[r2SCAN] Zr4AsP2 (Cmcm): average volume per atom = 19.8 Å³/atom
[r2SCAN] B4PoO8 (C2/c): average volume per atom = 8.7 Å³/atom